amorphous In-Ga mixed oxide with a molar In-to-Ga ratio of 1:5, O atom (bonded to 1 In and 3 Ga; 3.17 Å from the defect) at interstitial H (charge -1; as a hydroxyl; nearest metals Ga at 2.3 Å, Ga at 2.5 Å, Ga at 2.6 Å, Ga at 2.7 Å and Ga at 2.7 Å) | LAK on r2SCAN geometries (remark: such values missed their lab check; a learned potential made the glass; metals trap two of the electrons, and in HSE06 such forms are almost never as stable as charge +1; includes a lasting rearrangement of the glass) | ¹⁷O quadrupolar coupling constant C_Q 2.32 MHz
amorphous In-Ga-Zn-O (In:Ga:Zn = 1:4:1), O atom (bonded to 2 Ga and 1 Zn; 2.89 Å from the defect) at an O vacancy holding one H (charge +1; as H on metal; the missing O was bonded to 1 In, 2 Ga and 1 Zn; nearest metals Ga at 1.8 Å, Zn at 2.1 Å, Ga at 2.3 Å, In at 2.4 Å and Ga at 3.5 Å) | r2SCAN (remark: such values missed their lab check; a learned potential made the glass) | ¹⁷O quadrupolar coupling constant C_Q 5.38 MHz | electric field gradient asymmetry parameter 0.51
amorphous Ga-Zn mixed oxide with a molar Ga-to-Zn ratio of 1:2, O atom (bonded to 1 Ga and 3 Zn; to 1 Ga and 2 Zn without the defect; 3.88 Å from the defect) at an O vacancy holding two H (charge +2; as one H on metal and a hydroxyl; the missing O was bonded to 1 Ga and 3 Zn; nearest metals Ga at 1.7 Å, Zn at 2.3 Å, Zn at 2.8 Å, Zn at 3.0 Å and Zn at 3.4 Å) | LAK on r2SCAN geometries (remark: such values missed their lab check; a learned potential made the glass; the sign means little, as η is near 1) | ¹⁷O quadrupolar coupling constant C_Q -2.37 MHz
amorphous Ga-Zn mixed oxide with a molar Ga-to-Zn ratio of 1:1, O atom (bonded to 1 Ga and 3 Zn; 3.00 Å from the defect) at an O vacancy (charge 0; the missing O was bonded to 2 Ga and 1 Zn; nearest metals Ga at 1.2 Å, Ga at 1.7 Å, Zn at 2.7 Å, Ga at 3.1 Å and Zn at 3.3 Å) | LAK on r2SCAN geometries (remark: such values missed their lab check; a learned potential made the glass) | ¹⁷O quadrupolar coupling constant C_Q 2.74 MHz
amorphous In-Ga mixed oxide with a molar In-to-Ga ratio of 1:2, O atom (neighbours Ga at 1.85 Å (which has 4 O), Ga at 1.90 Å (5 O), In at 2.11 Å (5 O); 2.6 Å from the defect) at an O vacancy (charge +2; the missing O was bonded to 3 Ga; nearest metals Ga at 1.8 Å, Ga at 2.1 Å, Ga at 2.8 Å, In at 3.1 Å and Ga at 3.5 Å) | HSE06 on r2SCAN geometries (remark: such values missed their lab check; a learned potential made the glass) | ¹⁷O quadrupolar coupling constant C_Q 5.91 MHz | electric field gradient asymmetry parameter 0.16
amorphous In-Ga-Zn-O (In:Ga:Zn = 3:2:1), O atom (bonded to 2 In and 1 Ga at 1.91 to 2.12 Å), defect-free, quenched sample 3 | HSE06 on r2SCAN geometries (remark: such values missed their lab check; a learned potential made the glass) | ¹⁷O quadrupolar coupling constant C_Q 3.33 MHz
amorphous In-Zn oxide (In:Zn = 2:1), O atom (bonded to 3 In and 1 Zn at 2.01 to 2.19 Å), defect-free, quenched sample 4 | HSE06 on r2SCAN geometries (remark: such values missed their lab check; a learned potential made the glass) | ¹⁷O quadrupolar coupling constant C_Q 1.34 MHz